{"formula": "MoSeTe", "sg": "P3m1", "case": "+1.5% shear strain between [11-20] and [0001]", "xc": "HSE06@PBE", "calculated smallest direct gap [eV]": 1.327}
{"formula": "bcc columbium", "xc": "GFN1-xTB (tight binding)", "polycrystalline longitudinal sound velocity [km/s]": 4.269, "transverse sound velocity vt of the polycrystalline aggregate [km/s]": 2.092, "Debye temperature from elastic constants [K]": 261.8, "measured": "longitudinal speed of sound = 4.92 km/s (polycrystal, 293 K), transverse speed of sound = 2092 m/s (293 K), Debye temperature = 275 K (low-temperature value)"}